Formula  Space group  Theory  Result
RbMo2O2F9  P2/c  r2SCAN+rVV10  4p orbital population per Rb atom (occupied states) 6.0; rubidium 4p band centre (filled states only, valence band top at zero) -5.97 eV; 4d orbital population per Mo atom (occupied states) 3.1; molybdenum 4d band centre (filled states only, valence band top at zero) -3.51 eV; 2p orbital population per O atom (occupied states) 4.4; oxygen 2p band centre (filled states only, valence band top at zero) -1.03 eV
ordered Ta1.5Nb1.5Sn  Pmm2  r2SCAN  5d orbital population per Ta atom (occupied states) 4.0; centroid of the occupied Ta 5d PDOS (EF = 0) -1.85 eV; 4d orbital population per Nb atom (occupied states) 4.3; centroid of the occupied Nb 4d PDOS (EF = 0) -1.83 eV; 5s orbital population per Sn atom (occupied states) 1.2; centroid of the occupied Sn 5s PDOS (EF = 0) -8.47 eV
ScInSn2  P4/mmm  r2SCAN  5s orbital population per Sn atom (occupied states) 1.5; centroid of the occupied Sn 5s PDOS (EF = 0) -7.17 eV; 5p orbital population per Sn atom (occupied states) 2.6; centroid of the occupied Sn 5p PDOS (EF = 0) -3.47 eV
Y2CoRhO6  P21/c  r2SCAN+U  2p orbital population per O atom (occupied states) 4.9; oxygen 2p band centre (filled states only, valence band top at zero) -3.64 eV